Ru substituting for Ag in chalcopyrite AgAlS2 [I-42d] (1 in 10) was studied in DFT (r2SCAN), where its total magnetic moment per cell equals 3 μB and its maximum local spin moment equals 2.130 μB.

Within DFT (r2SCAN), a Ti_Mo center (site 1 of 2) in alpha-nickel molybdate (site fraction 1/4) is found to have a total magnetic moment per cell of 6 μB and a maximum local spin moment of 1.627 μB.